Simulation summary

| Compound | System | Functional | Remark | Result |
|---|---|---|---|---|
| TaCp(CO) adsorbed on Si-terminated TaSi2(10-12) | - | rev-vdW-DF2 | the surface itself rearranges | shortest bond from adsorbate Ta to surface Si 2.47 Å; shortest bond from adsorbate Ta to surface Ta 3.11 Å; shortest bond from adsorbate C to surface Si 1.90 Å; shortest bond from adsorbate C to surface Ta 2.17 Å; shortest bond from adsorbate O to surface Ta 2.13 Å; longest Ta-C bond length within the adsorbate 2.42 Å |
| TaCl5/C54-TiSi2(001), clean surface | adsorbed without dissociation, 0.64/nm² | rev-vdW-DF2 | the thin slab distorts; the surface is metastable, as it has a lower form; at best metastable, as a reacted form is lower in r2SCAN+rVV10 | shortest bond from adsorbate Ta to surface Si 2.56 Å |